At the r²SCAN level, an O atom (bonded to 2 In and 1 Ga; 3.30 Å from the defect) at an O vacancy (charge 0; the missing O was bonded to 1 In, 2 Ga and 1 Zn; nearest metals Ga at 1.5 Å, Zn at 1.7 Å, Ga at 2.4 Å, In at 2.5 Å and In at 3.5 Å) in amorphous InGaZnO4 (cooled at 270 K/ps) (remark: such values missed their lab check; a learned potential made the glass) shows a quadrupole coupling C_Q of ¹⁷O of 5.21 MHz and a field-gradient asymmetry η of 0.30.